First-principles data

Nb2CN(10-10) slab in #166, t_film = 5.4 Å / r2SCAN / average DOS within approximately ±0.2 eV of the Fermi level: 0.408 states/eV per atom
fluorite-type cobalt disilicide(111) slab in #225, t_film = 12.4 Å / PBE / average DOS within approximately ±0.2 eV of the Fermi level: 0.532 states/eV per atom